Calculated properties

crystal, case, method, remark, C_Q(¹⁷O) [MHz], electric field gradient asymmetry parameter
amorphous InGaZnO4 quenched at 3 K/ps, "O atom (bonded to 1 In, 1 Ga and 1 Zn; 3.89 Å from the defect) at interstitial H (charge +1; as a hydroxyl; nearest metals Zn at 2.4 Å, Zn at 2.5 Å, In at 2.7 Å, Ga at 2.7 Å and Zn at 2.8 Å)", r²SCAN, such values missed their lab check; a learned potential made the glass; includes a lasting rearrangement of the glass, 5.11, 0.34